## transition state of the first step in aqueous-phase In-N cleavage of the InN model compound In(OH)F(H₂O)-NHIn(OH)₂(H₂O) by F⁻, 3 further explicit waters, etchant at 1 mol/L, a path on which the metal first binds the new group; at this point: In-F forms and In-O breaks
B3LYP-D4/C-PCM results
internuclear distance of the scissile In–N bond to the leaving group: 2.168 Å
imaginary frequency magnitude: 66 cm^-1
d(In–F) of the forming bond: 2.444 Å
angle θ between the incipient bond and the bond to the leaving group (LG): 80 degrees

## intermediate species in In–N bond rupture via HCl attack on InCl₂(H₂O)-NHIn(OH)₂(H₂O) (a molecular model of InN) in aqueous medium, 3 further explicit waters, etchant at 1 mol/L, its parts already together, a path on which the metal first binds the new group; at this point: with the bond whole and a new group other than water on the metal
B3LYP-D4/C-PCM results
internuclear distance of the scissile In–N bond to the leaving group: 2.226 Å